Within DFT-r2SCAN, Ni$_{4}$CoFe$_{11}$ (C2/m) is found to have a N(E) within ~0.4 eV of E$_{F}$ of 0.659 states/eV per atom, a near-E$_{F}$ spin polarization of -58.66 % and a maximum site-projected spin moment of 2.907 μB.
Neutral antisite Fe on the Co sublattice (Fe$_{Co}$) in Co$_{4}$FeCuSe$_{8}$ (I$\bar{4}$m2) (28 atoms/cell) was studied in DFT-HSE06 (remark: not the ground state), where its N(E) within ~0.4 eV of E$_{F}$ equals 0.210 states/eV per atom, its near-E$_{F}$ spin polarization equals 21.68 %, its net spin magnetisation per cell equals 7.135 μB and its maximum site-projected spin moment equals 3.349 μB.
A neutral Cs vacancy in Cs2NaTiF6 (Fm-3m) (30-atom cell) was studied in DFT-HSE06 (remark: doubtful: the run may have ended in a false, metastable or unconverged electronic or spin state), where its N(E) within ~0.4 eV of E$_{F}$ equals 0.141 states/eV per atom, its near-E$_{F}$ spin polarization equals 100 % and its maximum site-projected spin moment equals 0.737 μB.
Within DFT-PBEsol, Mn$_{3}$Y$_{3}$S$_{8}$ (R$\bar{3}$m) (remark: not the ground state) is found to have a N(E) within ~0.4 eV of E$_{F}$ of 0.190 states/eV per atom, a near-E$_{F}$ spin polarization of 75.86 % and a maximum site-projected spin moment of 4.105 μB.
Sr$_{7}$Ba$_{2}$ (P$\bar{3}$m1) was studied in optPBE-vdW, where its N(E) within ~0.4 eV of E$_{F}$ equals 1.453 states/eV per atom.
Sn$_{2}$Sc$_{2}$Mg (P4/mbm) was studied in DFT-r2SCAN, where its N(E) within ~0.4 eV of E$_{F}$ equals 0.454 states/eV per atom.
Within r²SCAN+D3(BJ)-ATM, Al$_{3}$RhRu$_{2}$ (P$\bar{3}$m1) is found to have a N(E) within ~0.4 eV of E$_{F}$ of 0.522 states/eV per atom.
PrZn3P3 (P63/mmc) was studied in DFT-r2SCAN, where its N(E) within ~0.4 eV of E$_{F}$ equals 0.431 states/eV per atom, its near-E$_{F}$ spin polarization equals 86.48 % and its maximum site-projected spin moment equals 2.059 μB.
A neutral Ti monovacancy (V$_{Ti}$) (site 2 of 3) in PdRu$_{4}$Ti$_{5}$ (P4/mmm) (40 atoms/cell) was studied in DFT-r2SCAN, where its N(E) within ~0.4 eV of E$_{F}$ equals 0.576 states/eV per atom.
Within DFT-r2SCAN, Hf6InSb (Pm-3) is found to have a N(E) within ~0.4 eV of E$_{F}$ of 1.020 states/eV per atom.
A neutral Li monovacancy (V$_{Li}$) in SnLiS$_{2}$ (R$\bar{3}$m) (28 atoms/cell) was studied in rev-vdW-DF2, where its N(E) within ~0.4 eV of E$_{F}$ equals 0.354 states/eV per atom.
An Ag dopant on a Pt site (Ag$_{Pt}$) (site 2 of 4) in SnZn$_{2}$Pt$_{9}$ (P4/mmm) (1 of 18 replaced) was studied in rev-vdW-DF2, where its N(E) within ~0.4 eV of E$_{F}$ equals 0.700 states/eV per atom.